{"compound": "CoRuP2", "space_group": "P63/mmc", "method": "r2SCAN meta-GGA", "V/N [Å³/atom]": 12.8}
{"compound": "triclinic Y4C4Te", "space_group": "P-1", "method": "r2SCAN+rVV10", "incompressibility [GPa]": 58}
{"compound": "Sc7GeS5", "space_group": "Cmcm", "method": "r2SCAN+rVV10", "crystal elongation from the Wulff construction": 1.14, "Wulff shape flatness": 1.04, "dominant facet family's share of the equilibrium crystal shape (ECS) area [%]": 53, "weighted surface energy of the Wulff shape [J/m²]": 1.10, "formation energy E_f of 5 nm NPs [eV per atom]": -1.672, "sphericity of the Wulff shape": 0.88}
{"compound": "tetragonal Sr4CoNi3B4N4", "space_group": "P-42m", "method": "r2SCAN meta-GGA", "V/N [Å³/atom]": 13.1}
{"compound": "HgAu7TcSb7F48", "space_group": "P1", "method": "r2SCAN+rVV10", "incompressibility [GPa]": 23}
{"compound": "rhombohedral Li2MgSn2Se4", "space_group": "R3m", "method": "HSE06 hybrid DFT", "calculated smallest valence-to-conduction band separation at the same k-point [eV]": 0.79}
{"compound": "orthorhombic Ba2BiInSeS4", "space_group": "Cmc21", "system": "(112)-oriented surface", "method": "r2SCAN+rVV10", "γ_surf [J/m²]": 0.69}
{"compound": "orthorhombic Ti2BeN", "space_group": "Cmcm", "method": "DFT (PBEsol)", "shear modulus μ [GPa]": 122, "Young modulus [GPa]": 297}
{"compound": "hexagonal MnGe", "space_group": "P63/mmc", "system": "(11-24)-oriented surface", "method": "r2SCAN meta-GGA", "electron work function [eV]": 4.44}
{"compound": "trigonal BaSrSiO4", "space_group": "P3", "method": "r2SCAN meta-GGA", "net magnetic moment μ [μ_B/atom]": 0.00}
{"compound": "orthorhombic La2SnO5", "space_group": "Pnma", "system": "(110)-oriented surface", "method": "r2SCAN meta-GGA", "γ_surf [J/m²]": 0.90}
{"compound": "rhombohedral ordered GeSe0.5S0.5", "space_group": "R3m", "system": "(11-20)-oriented surface", "method": "r2SCAN+rVV10", "γ_surf [J/m²]": 0.43}
{"compound": "hexagonal Mg3Pt3Au2Be", "space_group": "P-62m", "system": "(10-10)-oriented surface", "method": "r2SCAN meta-GGA", "electron work function [eV]": 4.34}
{"compound": "tetragonal Ca3Cu2O4Cl2", "space_group": "I4/mmm", "method": "r2SCAN+rVV10", "incompressibility [GPa]": 84}
{"compound": "triclinic Be8Ge8BiP15", "space_group": "P1", "method": "r2SCANh", "heat of formation [eV per atom]": -0.29}
{"compound": "orthorhombic TiNb2C3", "space_group": "Immm", "method": "r2SCAN meta-GGA", "net magnetic moment μ [μ_B/atom]": 0.00}
{"compound": "orthorhombic V4Mo3Tc", "space_group": "Pmmm", "system": "(112)-oriented surface", "method": "r2SCAN meta-GGA", "γ_surf [J/m²]": 2.99}
{"compound": "cuprite Cu2O", "method": "DD-r2SCANH with spin-orbit coupling", "lowest direct band-to-band transition energy minus band gap in DD-r2SCANH [eV]": 0.00}
{"compound": "monoclinic Ag2NiO2", "space_group": "C2/m", "system": "(11-2)-oriented surface", "method": "the study of adsorption in BEEF-vdW (on RPBE's structures)", "standard deviation of the oxygen adsorption energy over the BEEF-vdW ensemble [eV]": 0.35, "Bayesian error estimate for the OOH adsorption energy (BEEF-vdW) [eV]": 0.64, "Bayesian error estimate (BEEF-vdW) for the difference in oxygen and OOH adsorption energies [eV]": 0.47}
{"compound": "9R-Si", "method": "r2SCAN meta-GGA", "net magnetic moment μ [μ_B/atom]": 0.00}
{"compound": "orthorhombic AgAlSnSe4", "space_group": "Imma", "method": "HSE06 hybrid DFT", "heat of formation [eV per atom]": -0.58}
{"compound": "monoclinic Hf9Si8N16", "space_group": "C2/m", "method": "r2SCAN meta-GGA", "net magnetic moment μ [μ_B/atom]": 0.00}
{"compound": "orthorhombic LiReO3", "space_group": "Pnna", "method": "r2SCAN meta-GGA", "net magnetic moment μ [μ_B/atom]": 0.00}
{"compound": "Li4CaW3O12", "space_group": "P2/c", "method": "r2SCAN meta-GGA", "calculated smallest valence-to-conduction band separation at the same k-point [eV]": 4.07}
{"compound": "Er2Pt9Ga3", "space_group": "C2/c", "system": "(201) surface", "method": "r2SCAN meta-GGA", "γ_surf [J/m²]": 1.68}
{"compound": "monoclinic La6AgBi5", "space_group": "C2/m", "method": "r2SCAN meta-GGA", "net magnetic moment μ [μ_B/atom]": 0.00}
{"compound": "trigonal TiO2", "space_group": "P321", "experimental value": "TiO2 (TiO2(B)): band gap 3.0 eV (n-type)", "method": "r2SCAN meta-GGA", "calculated bandgap energy [eV]": 2.85}
{"compound": "hexagonal KNbTe2", "space_group": "P63/mmc", "system": "(10-11)-oriented surface", "method": "r2SCAN+rVV10", "electron work function [eV]": 3.24}
{"compound": "orthorhombic Ta3Co2Ir9Cd4", "space_group": "Cmmm", "method": "r2SCAN meta-GGA", "incompressibility [GPa]": 185}
{"compound": "orthorhombic Sc2OsSi2", "space_group": "Pbam", "method": "r2SCAN meta-GGA", "net magnetic moment μ [μ_B/atom]": 0.00}
{"compound": "orthorhombic K3TaNb2O9", "space_group": "Cmm2", "method": "the study of doping limits (r2SCAN, against HSE06's band edges)", "n-type doping limit below the conduction band minimum [eV]": -1.31}
{"compound": "trigonal Ga23Ge2As23", "space_group": "P3m1", "method": "r2SCAN meta-GGA", "incompressibility [GPa]": 71}